ZrMnPt2 in I-4m2 / r²SCAN / bulk modulus 184 GPa
HgAs2 in P21/c / r2SCAN+rVV10 / formation energy 0.1 eV per atom
Y5Ru2Au in I4/mcm / r²SCAN / permittivity at 633 nm (ε1) -2.4 / permittivity at 633 nm (ε2) 24
La6CoGe2S14 in P3 / r²SCAN / electron density of states mass 8.7 m_e / effective density of conduction states at 300 K 6.4e+20 per cm³ / distance to the next conduction band of its spin 0.59 eV / distance to the conduction bottom of the other spin 0.81 eV / hole mass 3.7 m_e / hole density of states mass 4.3 m_e
Mn2Pd4AlSn in R-3m / r²SCAN / states at Fermi level with spin-orbit coupling 0.34 per eV per atom
Cu2ZnSiTe2Se2 in C2 / r²SCAN / field gradient Vzz (Se) 24.1 ×10²¹ V/m² / field gradient's asymmetry (Se) 0.52
Sc2ZrInB in P4/mmm / r²SCAN / electrons per atom (filled shells, Sc 3d) 1.7 / band centre from the Fermi level (filled shells, Sc 3d) -1.38 eV / electrons per atom (filled shells, Zr 4d) 2.9 / band centre from the Fermi level (filled shells, Zr 4d) -1.59 eV / electrons per atom (filled shells, In 5s) 1.2 / band centre from the Fermi level (filled shells, In 5s) -5.37 eV
AuGeP in C2 / r2SCAN shifted to the HSE06 gap / calculated onset above band gap 0.51 eV / onset of direct absorption at 10 per μm 1.29 eV / direct absorption at 589 nm 40 per μm / efficiency of an ideal solar cell 0.5 μm thick by direct absorption 13.8 %
Pd3Te2 in R32 / r²SCAN / colour CIELAB (L*) 81 / colour CIELAB (a*) -6 / colour CIELAB (b*) 8 / colour CIELAB (C*) 10
Y6SiP2S3 in C2/m / r²SCAN / shear modulus 59.8 GPa / Young's modulus 146 GPa / Poisson ratio 0.22 / density 4.42 g/cm³ / hydrostatic bulk modulus 87.2 GPa / universal anisotropy index 0.49
Be2(AsO4)(OH)·2H2O in P21/c / r2SCAN+rVV10 shifted to the HSE06 gap / onset of direct absorption at 1 per μm 7.26 eV / calculated onset above band gap 0.51 eV / onset of direct absorption at 10 per μm 7.74 eV / direct absorption at 589 nm 0.00 per μm / efficiency of an ideal solar cell 0.5 μm thick by direct absorption 0.0 %
NaHf2Te4 in P2/m / r2SCAN+rVV10 / volume 30 Å³ per atom
CsCe2Br6 in P-31m / HSE / calculated band gap 0.7 eV
LaYScMg in F-43m / r²SCAN / plasma frequency 2.74 eV / rms Fermi velocity 2.55 ×10⁵ m/s / resistivity times mean free path 18.4 ×10⁻¹⁶ Ω m² / spin polarisation of current -1 %
KHo2CuSe4 in Cmcm / r2SCAN+rVV10 / electron mass (along a) 0.27 m_e / electron mass (along b) 1.1 m_e / electron mass (along c) 2.8 m_e
CaRh2IrC in P4/mmm / r²SCAN / states at the Fermi level 0.68 per eV per atom